Computed values

a-SiO2 (4.1 OH/nm²), HfI4 adsorbed on a full inhibitor layer of acetic acid (bound by AcOH + OH* → C2H3O2* + H2O; 3.4 per nm²), 1.45 nm² periodic slab model
functional: r2SCAN+rVV10
remark: one patch of a glass that a learned potential made; the slab has a lower form
minimum Hf(molecule)–O(inhibitor) distance: 2.18 Å
height of the precursor Hf atom above the topmost heavy atom of the undisturbed layer: -0.1 Å
q_Bader of the adsorbed molecule: -0.02 e

antimony interstitial in amorphous TaN, relaxation started from the biggest holes in the network, averaged over sites
functional: r2SCAN
remark: a learned potential made the glass
atoms-in-molecules (AIM) charge on Sb at the saddle of the easiest diffusion jump: -0.47 e
volume assigned to antimony by Bader partitioning at the transition state of the lowest-activation-energy hop: 24.6 Å^3
local moment on the Sb atom at the top of the lowest migration barrier: 0.0 μ_B
nearest-neighbor distance of Sb at the saddle point of the lowest-barrier hop: 2.43 Å

pristine molybdenum (110) substrate, O atom (bonded to 3 Mo of the surface) of reacted SOCl2 (split into S (on Mo), O (on Mo) and 2 × Cl (on Mo)), adsorbed at a surface density of 0.89 × 10¹⁴ per cm²
functional: r2SCAN+rVV10
remark: other products may be lower
shortest O–Mo bond length to the surface: 2.01 Å
longest O–Mo bond length to the surface: 2.05 Å
height h above the top non-H atom of the adsorbate-free slab: 1.2 Å

InGaZnO4 (IGZO) (P2/m), Si_{Ga}-F_{i} associate, Ga and Zn ordered in rows, charge +1, spin 1/2, about C1 symmetry, nucleus: Zn with 5 O at 1.95 to 2.17 Å, 2.0 Å from the atom with the most spin
functional: HSE06
remark: a lower, rearranged state exists; the isotropic part lacks core polarization
principal component of A(⁶⁷Zn) with the smallest absolute value: -22.0 MHz
⁶⁷Zn principal hyperfine coupling constant (intermediate in magnitude): -23.9 MHz
principal component of A(⁶⁷Zn) with the largest absolute value: -25.4 MHz

the reaction Al(EtCp)(CH3)* → Al(CH3)* + (EtCp)* on Al/Co-terminated CoAl(110)
functional: r2SCAN+rVV10//rev-vdW-DF2
remark: this method puts whole depositions too far uphill; the slab's lower magnetic state isn't used
energy of reaction with all species adsorbed separately: 0.18 eV

hydroxylated (-111) face of monoclinic-phase ZrO2 with bridge-bonded OH at an areal density of 4.5 nm⁻², band of the bend of OH bonded to two Zr (the 4th highest in wavenumber of 4 such; one mode per cell) at the reacting site after the step O-H* + MoO2Cl2 → O-MoO2Cl* + HCl, slab model with a cell area of 1.3 nm²
functional: PBEsol
remark: not checked against measurements; the product may have lower forms
out-of-plane IR intensity per cell: 17 km/mol

the reaction CCCCC* → CCC* + C2* on Al/Ni-terminated NiAl(110)
functional: rev-vdW-DF2
remark: not checked against measurements
energy of reaction with all species adsorbed separately: 0.22 eV

hydroxylated (0001) surface of α-Al2O3 at a bridging OH coverage of 15.3 nm⁻², band of the O-H stretch of OH bonded to two Al (the lower in wavenumber of 2 such; one mode per cell) at the reacting site before the step O-H* + SiH3(NSi2H6) → O-SiH3* + disilazane, slab model with a cell area of 1.4 nm²
functional: PBEsol
remark: not checked against measurements; rough, from few k-points
sum of the two in-plane components of the infrared intensity per cell: 27 km/mol